Computed values

Q: What does HSE06 give for an O vacancy near the interface of SiO2 on the polar faces of GaN (2.7 Å into the amorphous SiO2 from interface 2, the N face, (000-1), of GaN against SiO2, at a site bonded to 2 Si) (remark: one site in one model; shallow levels aren't counted)?
A: The lowest-energy charge state over the entire GaN bandgap is 2 e.